DFT-r2SCAN predicts that the (110) surface plane of W3Ge (Pm-3n) has an E_vac − EF of 4.6 eV. DFT-r2SCAN gives the (11-1) surface plane of distorted rutile MoO2 an E_vac − EF of 4.2 eV. When MoO2 (P21/c) is measured, the work function is 5.9 eV (photoemission spectroscopy). DFT-r2SCAN gives the (10-13) surface of Au3Hg (P63/mmc) an E_vac − EF of 4.8 eV. DFT-r2SCAN predicts that the (0001) surface plane of Co5Te8 (P-3m1) has an E_vac − EF of 4.5 eV. DFT-r2SCAN gives the (10-13) surface of Mg9Si5 (P63/m) an E_vac − EF of 3.5 eV. DFT-r2SCAN gives the (10-11) surface of Ti5Sn3 (P63/mcm) an E_vac − EF of 4.0 eV. DFT-r2SCAN predicts that the (113) surface of LuMgAu2Sn2 (P-4m2) has an E_vac − EF of 4.2 eV. DFT-r2SCAN predicts that the (001) surface plane of Ba2Pt5Hg (P2/m) has an E_vac − EF of 1.8 eV. DFT-r2SCAN predicts that the (210) surface plane of TaNiGe (Pnma) (no spin) has an E_vac − EF of 4.6 eV. r2SCAN+rVV10 predicts that the (0001) surface plane of TcPt2 (P-3m1) has an E_vac − EF of 5.0 eV. DFT-r2SCAN gives the (021) surface of SnAs2 (Pnnm) an E_vac − EF of 4.8 eV. DFT-r2SCAN gives the (102) surface plane of ThNi2Si2 (I4/mmm) (no spin) an E_vac − EF of 4.2 eV. DFT-r2SCAN gives the (213) surface of PtCu3Be4 (I4/mmm) an E_vac − EF of 4.6 eV. DFT-r2SCAN predicts that the (100) surface plane of lithiated spinel LiTiO2 has an E_vac − EF of 2.3 eV. r2SCAN+rVV10 predicts that the (102) surface plane of Mo2Tc (I4/mmm) has an E_vac − EF of 4.3 eV. DFT-r2SCAN predicts that the (103) surface of ScRh2In (I4/mmm) has an E_vac − EF of 3.8 eV. DFT-PBEsol predicts that the (01-13) surface plane of HfNb3C4 (P-3m1) has an E_vac − EF of 3.8 eV. DFT-r2SCAN predicts that the (213) surface plane of NbW2 (I4/mmm) has an E_vac − EF of 4.0 eV. DFT-PBEsol predicts that the (101) surface plane of Nb2Tc2C3 (C2/m) has an E_vac − EF of 4.2 eV. DFT-r2SCAN gives the (010) surface plane of Ta3W4B2 (Cmmm) an E_vac − EF of 5.1 eV. DFT-r2SCAN predicts that the (111) surface of Nb4WSi3 (I4/mcm) has an E_vac − EF of 4.3 eV. DFT-r2SCAN gives the (10-13) surface plane of TiWC2 (P6_3/mmc) an E_vac − EF of 3.9 eV. r2SCAN+U gives the (11-20) surface of NiPtO3 (R3c) an E_vac − EF of 6.2 eV. DFT-r2SCAN gives the (116) surface plane of YB2C2 (I4/mcm) an E_vac − EF of 2.9 eV.